rev-vdW-DF2 run on CCOH adsorbed on Ru(10-11) (remark: this method missed its lab check) finished: formation energy relative to CH₄(g), H₂O(g) and H₂(g) = 2.03 eV
RPBE//rev-vdW-DF2 run on incoming H atom adsorbed on Mo(110) with 10.7 Si per nm² already on the surface, surface cell area 1.12 nm² (remark: the same calculation in rev-vdW-DF2 missed its lab check on clean surfaces) finished: reaction energy of formation from gaseous H₂ = -0.41 eV, change in adsorption energy relative to the clean surface (positive = weaker binding) = 0.17 eV